AlN (10$\bar{1}$0) face with all top aluminum sites singly occupied by OH and all top nitrogen sites singly occupied by hydrogen, Al atom (bonded to 3 C, and to O of the surface) of intact adsorbed AlMe3, coverage 1.08 per nm² | HSE06 ΔSCF on r²SCAN+rVV10 geometries (remark: not checked against measurements; the surface is metastable, as it has a lower form) | Al 2p3/2 BE shift from Al bound to 3 C in gas-phase TMA -2.46 eV
reaction Zr(cyclo[CCHCHCHCH])CpCl2* → ZrCpCl2* + cyclo[CCHCHCHCH]* on Al-terminated D023-ZrAl3(110) | rev-vdW-DF2 (remark: this method puts whole depositions too far uphill) | reaction energy relative to isolated adsorbed species, without coadsorbate interactions -0.03 eV
uncovered Mo(110) substrate, one impact of a neutral 50 eV Ar atom, incident at 55° from the normal, on a line that passes 1.28 Å from Mo at the top and 1.59 Å from Mo at the top, slab at 0 K, at the moment of the greatest force on the projectile | RPBE on r²SCAN geometries (remark: not checked against measurements; one trajectory, not a mean) | P.E. w.r.t. the resting slab and a non-interacting projectile 12.98 eV
α-Al$_2$O$_3$(0001) hydroxylated to 15.3 bridging OH/nm², reaction O-Al(OMe)2* + H2O → O-Al(OH)(OMe)* + MeOH (co-reactant's ligand exchange; following O-H* + Al(OMe)3 → O-Al(OMe)2* + MeOH; the grafted Al is bonded to one O and two OH of the surface), 1.37 nm² cell | transition-state theory on HSE06-D3(BJ)//r²SCAN+rVV10 (remark: r2SCAN+rVV10 missed its lab check on barriers; the products lie above the transition state) | log10 k for the surface reaction of the adsorbed reactant (k in s⁻¹, 300 °C) 10.1 | log10 k for the surface reaction of the adsorbed reactant (k in s⁻¹, 400 °C) 10.6
a-InGaO (In:Ga = 3:1), In atom (bonded to 6 O at 2.18 to 2.39 Å), defect-free, quenched sample 5 | r2SCAN meta-GGA (remark: such values missed their lab check, which had only other elements; a learned potential made the glass) | ¹¹⁵In quadrupolar coupling constant C_Q 178 MHz | EFG asymmetry parameter η 0.63
I-doped In$_2$O$_3$ (Ia-3, 4.8×10²⁰ cm⁻³, 1.04% of O sites substituted), periodic array of neutral dopants, at the undoped r2SCAN lattice, no spin-orbit coupling | LAK on r²SCAN geometries (remark: not checked against measurements) | scattering potential of the dopant for conduction electrons (product of cell volume and r.m.s. matrix element, wave vector change 0.54 Å⁻¹, 0.99 eV from the band edge) 20 eV Å³
initially bare Ir(100), after adsorbing 10.2 Cl per nm², reaction Cl(g) → Cl(surface), 1.18 nm² cell | rev-vdW-DF2//r²SCAN+rVV10 (remark: r2SCAN+rVV10 missed its lab check) | mean energy of reaction for building up this coverage from zero -3.11 eV
a-InZnO (In:Zn = 5:1), In atom (neighbours O at 2.08, 2.13, 2.17 and 2.20 Å; H at 1.86 Å; nearest metal In at 3.15 Å; 1.86 Å from the defect) at an O vacancy holding one H (charge +1; as H on metal; the missing O was bonded to 3 In; nearest metals In at 2.0 Å, In at 2.0 Å, In at 2.2 Å, Zn at 3.3 Å and In at 3.6 Å) | LAK ΔSCF on r²SCAN geometries (remark: not checked against measurements; a learned potential made the glass; without the cell's charged background, about 0.2 eV higher per unit of positive charge) | In 3d core-level shift (CLS) from the mean In binding energy in the pristine film 0.43 eV
gas-phase silylation reaction MoI$_4$ + Si$_2$H$_6$ → Mo(SiH$_3$)I$_3$ + SiH$_3$I | ωB97X-D3(BJ) | length of the first reactant's molybdenum–iodine bond undergoing reaction 2.53 Å | Mayer bond order of the reacting Mo-I bond in the first reactant 1.28 | Hirshfeld charge of Mo in the first reactant 0.34 e | d(Si–Si) of the reacting bond in the second reactant 2.33 Å | Mayer bond order for the Si-Si bond of the second reactant that undergoes reaction 0.95 | Hirshfeld partial charge on Si at the reaction site of the second reactant 0.2 e
silicon (space group Fd-3m) with a substitutional sulfur concentration of 1.5×10²¹ atoms/cm³ (3.12 at.%), periodic array of neutral dopants, at the undoped r2SCAN lattice, no spin-orbit coupling | r2SCAN meta-GGA (remark: not checked against measurements; its carriers are neither clearly free nor bound) | calculated centre of gravity of the impurity band in the band gap above the top of the valence band 0.91 eV | calculated in-gap impurity band minimum (energy above the VBM) 0.38 eV | calculated highest energy of the in-gap dopant band relative to the VB edge 1.15 eV | fractional occupation of the impurity band in the band gap 94 % | S site-projected character of the impurity band (IB) within the bandgap 15 % | weight on the first coordination shell of S of the impurity band (IB) within the bandgap 36 %
reaction NiCp(NO)* → Ni(NO)* + (Cp)* on Al/Ni-terminated NiAl(110) precovered with 22.4 Ni per nm², 0.94 nm² cell | harmonic transition-state theory on r²SCAN+rVV10//rev-vdW-DF2 (remark: the same calculation in rev-vdW-DF2 missed its lab check on clean surfaces' barriers; the surface itself rearranges; may include the slab's own magnetism; the layer rearranges into a higher form than its reference, and a lower one may exist; an adsorbed state may be short-lived; only an estimate, as no saddle converged; may be too fast, as any rise to the separated fragments isn't counted) | log10 of the forward rate coefficient in s⁻¹ at 200 °C 9.7 | log10 of the forward rate coefficient in s⁻¹ at 300 °C 10.2 | log10 of the forward rate coefficient in s⁻¹ at 400 °C 10.6
*RuO$_4$ → *RuO$_3$ + *O on CO*-precovered Ru(10$\bar{1}$5), 8.9 CO* nm⁻², 1.35 nm² cell | rev-vdW-DF2 (remark: this method missed its lab check on clean surfaces' barriers; the barrier may be too high, as the path starts above the reactants' lowest state; the layer rearranges into a higher form than its reference, and a lower one may exist; the search may have missed a lower arrangement of the layer; the saddle is mainly another motion than the bond's breaking) | E$_a$,app (from the gas-phase reactant) -3.81 eV | difference in gas-referenced transition-state energy between the covered and clean surfaces (covered − clean) 2.65 eV
Si vacancy close to the SiO$_2$/strained Si$_{0.5}$Ge$_{0.5}$(001) interface (in-plane lattice constant of Si), 4.9 Å into the Si0.5Ge0.5 from interface 1, at a site bonded to 2 Ge + 2 Si | TASK (remark: one site in one model; one charge is only metastable; the defect moves or rebonds away from this site; a nearby site is lower; a lower state of another sort isn't counted; the same calculation in HSE06 missed its lab check) | trap energy E$_T$ − E$_V$ for the -2/-3 transition, with respect to the Si$_{0.5}$Ge$_{0.5}$ valence band 0.94 eV
Ta(110) surface, no adsorbates or surface termination groups, reaction Co(C5H5)(CO)* → Co(C5H5)* + CO* (further dissociation; following CoCp(CO)2 → Co(C5H5)(CO)* + CO*; the grafted Co is bonded to four Ta of the surface), 1.23 nm² cell | r²SCAN+rVV10 (remark: a structure isn't fully relaxed; the saddle may be that of another motion) | transition-state interatomic distance of the Co–C bond broken in the reaction 3.11 Å | lower limit of the transition-state imaginary frequency 52 cm-1
zincblende aluminium phosphide [F$\bar{4}$3m], La on the Al site ($\mathrm{La_{Al}}$), neutral | GGA-PBEsol (remark: from a small supercell, whose images affect the defect strongly) | La-P bond length (4 nearest P atoms) 2.74 Å | La–P stretching force constant for the 4 nearest P neighbors 6.9 eV/Å²
initially bare Si(100), with buckled dimers (p(2×2)), after adding 13.5 F per nm², one impact of a neutral 25 eV Ne atom, incident along the normal, on a line that passes 0.72 Å from F 1.0 Å above the top and 1.81 Å from Si 0.2 Å below the top, slab at 0 K | PBEsol on r²SCAN geometries (remark: not checked against measurements; one trajectory, not a mean; too near zero to tell its sign) | residual energy change ΔE (relaxed slab and departed species at rest minus unperturbed slab and free projectile) -0.09 eV